Ti₈Al₂C₃NO₂ [Cm, no. 8]; DFT (PBEsol); density of states within about 0.4 eV of the Fermi energy 0.307 states/eV per atom; enthalpy of mixing ΔH_mix from the P6̄m2 end members Ti₄AlC₂O and Ti₄AlN₂O -14.91 meV/atom
Ca₂Pd₉Bi [P4/mmm, no. 123]; WC; density of states within about 0.4 eV of the Fermi energy 0.666 states/eV per atom
Ti5Ge3 [Fmmm], neutral Ge vacancy (9-fold site), 32-atom cell; r²SCAN+D3(BJ)-ATM; density of states within about 0.4 eV of the Fermi energy 1.028 states/eV per atom
Y₆Pt₁₃Ga₄ [Im3̄m, no. 229], substitutional gold impurity at the platinum site (Au(Pt)) (next to 6 Y), 1-in-26 replacement; r²SCAN+rVV10; density of states within about 0.4 eV of the Fermi energy 0.369 states/eV per atom
Ba4Au3Al [Pmm2], neutral Al-on-Au antisite (site 2 of 3), 32-atom cell; DFT (PBEsol); density of states within about 0.4 eV of the Fermi energy 0.812 states/eV per atom
PtAgF₆ [P3̄1c, no. 163], neutral vacant platinum site (Va(Pt)), 48-site supercell; r2SCAN meta-GGA; density of states within about 0.4 eV of the Fermi energy 0.434 states/eV per atom
SrPt₂ZnIn [I4̄m2, no. 119], neutral vacant platinum site (Va(Pt)), 25-site supercell; HSE12s; density of states within about 0.4 eV of the Fermi energy 0.374 states/eV per atom
PtNi₃Si₂ [P4mm, no. 99]; HISS; density of states within about 0.4 eV of the Fermi energy 0.125 states/eV per atom